First-principles data

With r²SCAN, we obtain for cubic PdCuIn2 (space group Fm-3m, no. 225) a density ρ of 9.714 g/cm3, a mean NN distance of 2.810 Å, a cell length a of 6.489 Å and an average of the 8 shortest interatomic distances from the Cu site of 2.810 Å. With vdW-DF3-opt1, we obtain for RuLiZn2 (space group P4/mmm) (remark: without LO-TO splitting) a maximum zone-center phonon frequency (no LO-TO splitting) of 400 cm-1. With GGA-PBEsol, we obtain for tetragonal Mn2P (space group P4/nmm, no. 129) (remark: not the ground state) a magnetic moment of 1.3 Bohr magnetons per atom. With rSCAN, we obtain for cubic MgRhPdZn (space group F-43m, no. 216) a density of states within about 0.2 eV of the Fermi energy of 0.288 states/eV per atom and a Fermi-surface average of vF of 6.970 10⁵ m/s. Calculations on infinite-layer LaNiO2 (-2% biaxial strain parallel to (100)) with SevenNet-0 (machine-learned potential) yield a volume per atom of 13 Å3/atom. With r²SCAN+D4, we obtain for cubic Al3BN4 (space group P-43m, no. 215) (+1% biaxial strain parallel to (110)) a strain energy per atom of 3.118 meV per atom and an average in-plane stress (σxx + σyy)/2 (tensile > 0) of 5.419 GPa. Calculations on tetragonal CaWO4 (space group I41/a, no. 88) (under 3 GPa) with HSE yield a volume change of -3.496 %. With GGA-PBEsol, we obtain for tetragonal CaZnGa6 (space group P4/mmm, no. 123) a bulk modulus B0 of 54 GPa. Calculations on tetragonal HfAgGa2 (space group P4/mmm, no. 123) with MACE-MPA-0 (machine-learned potential) (remark: without LO-TO splitting) yield a maximum zone-center phonon frequency (no LO-TO splitting) of 167 cm-1. Calculations on rhombohedral La2Rh3Ge (space group R-3m, no. 166) (-3% biaxial strain parallel to (0001)) with LAK yield a density of states within about 0.2 eV of the Fermi energy of 0.491 states/eV per atom. Calculations on orthorhombic ordered Y2Se1.5S1.5 (space group Pmc21, no. 26) (with the lattice vectors of La4Se3S3) with HISS (remark: doubtful: a control may not isolate what it is meant to, or may not be quite as described) yield a calculated band gap of 2.3 eV. With GGA-PBEsol, we obtain for rhombohedral ZnGa4P4S (space group R3m, no. 160) (+1% biaxial strain parallel to (11-20)) a static k value of 12. With HISS, we obtain for La5In (space group P4/mmm) a volume per atom of 37 Å3/atom. With GGA-PBEsol, we obtain for monoclinic Ca3MgPNI2 (space group Pm, no. 6) a θD^el of 296.0 K and a hole effective mass (harmonic mean over directions) of 0.779 m0. With vdW-DF-cx, we obtain for orthorhombic Cd5Cu (space group Pmmm, no. 47) a volume per atom of 19 Å3/atom. With HSE, we obtain for tetragonal Nb2MoAu (space group P4/mmm, no. 123) (remark: without LO-TO splitting) a maximum zone-center phonon frequency (no LO-TO splitting) of 253 cm-1.